DFT results

| Compound | Space group | Case | Theory | Result |
|---|---|---|---|---|
| Ni2Si | No. 194 | lattice parameters set to Ni2Ge values | LDA | D(E) averaged from about 0.2 eV below to about 0.2 eV above EF 0.577 states/eV per atom; max. atomic spin moment ms 0.000 μ_B |
| PbMgSSe | No. 156 | - | PET-OMat-S (machine-learned potential) | formation energy from the elements -0.81 eV/atom |